DFT results

r2SCAN+rVV10 gives orthorhombic SmTe3 (space group Cmcm, No. 63) a modulus of rigidity of 25.1 GPa, an E of 63.6 GPa, a Poisson's ratio (μ) of 0.27, a ρ of 7.22 g/cm3, a bulk modulus of 40.9 GPa and a universal anisotropic index of 1.9.

r2SCAN predicts that tetragonal Au2AgIn (space group I-4m2, No. 119) has a modulus of rigidity of 20.7 GPa, an E of 58.6 GPa, a Poisson's ratio (μ) of 0.41, a ρ of 14 g/cm3, a bulk modulus of 114 GPa and a universal anisotropic index of 2.0.